Calculated properties

Calculations on one additional Cl atom incorporated in an amorphous Ta₅₀Si₂₀N₃₀ matrix (average over structural realizations) with r²SCAN on a learned potential's geometries (remark: a learned potential made the glass; too high, as those sites weren't relaxed in DFT) yield a median energy of its other sites above the most stable of 3.69 eV.